Calculated properties

## MnFeCo (001) (I4mm)
r²SCAN results
surface energy γ: 1.70 J m-2

## VRh (110) (I4$_{1}$/amd)
r²SCAN results
surface energy γ: 2.50 J m-2